At the DFT (PBEsol) level, Al2GeGa5 (space group #156) shows a DOS within ~0.2 eV of EF of 0.294 states/eV per atom.